DFT results

MACE-MPA-0 (machine-learned potential) predicts that magnesium titanium selenide (MgTiSe3) (space group Cm) has a lowest optical phonon at the zone centre (negative if imaginary) of 28.53 cm⁻¹.
PW91 predicts that a 2D slab of molybdenum rhenium selenide (MoReSe4) (-0.75% in-plane biaxial strain) has a work function of 4.31 eV.
PBE+D3(BJ) predicts that antifluorite sodium sulfide (space group Fm-3m) (-0.5% equibiaxial strain in (001)) has a theoretical band gap of 2.69 eV.
PBE gives intermetallic Pt5InPb (space group P4/mmm) a bulk modulus of 151 GPa.
PBE gives Cl3 Cs2 I3 Rh1 (space group R3m) (remark: doubtful) a lattice constant c of 19.54 Å.
r2SCAN predicts that gallium arsenide (space group P63/mmc) (fixed AlAs cell) has a theoretical band gap of 0.00 eV. Experiment gives unstrained GaAs (cubic, F-43m) a band gap of 1.4 eV (298 K).
PBEsol gives chromium(II) sulfide (space group P63/mmc) a density of states within about 0.2 eV of the Fermi level of 0.730 states/eV per atom, a mean Fermi velocity of 2.815 10⁵ m/s and a largest spin moment on one atom of 2.323 μB. As measured, CrS (monoclinic, C2/c) has an ordered moment of 3.4 μB (for Cr, neutron diffraction).
PBEsol gives titanium aluminide (space group P-6m2) (at 8 gigapascals) a change in volume of -6.242 %.
r2SCAN gives C1 Ge1 Sn2 (space group Cm) a formation energy of 0.57 eV/atom.
rev-vdW-DF2 gives Ge2SbAuTe5 (space group P3m1) (+1% biaxial strain in the (0001) plane) a volume of 27.8 Å³/atom.
SCC-DFTB (tight binding) gives hexagonal diamond Si (space group P63/mmc) (-1.5% biaxial strain in the (0001) plane) an energy relative to the unstrained cell of 6.579 meV/atom and a mean in-plane stress, positive in tension of -3.522 GPa.
r2SCAN predicts that cobalt nickel silicide (CoNi3Si4) (space group R3) (+1% strain applied along the [0001] axis) has a density of states within about 0.2 eV of the Fermi level of 0.241 states/eV per atom, an energy relative to the unstrained cell of 0.832 meV/atom and a uniaxial stress, positive in tension of 2.361 GPa.